## ReF$_{6}$ adsorbed on the α-cristobalite SiO$_{2}$ (101) surface (4.9 single silanols nm⁻²), intact molecule, surface coverage 0.61 nm^-2
rev-vdW-DF2//r²SCAN+rVV10 results
remark: the same calculation in r2SCAN+rVV10 missed its lab check
adsorption energy (negative if bound): -0.27 eV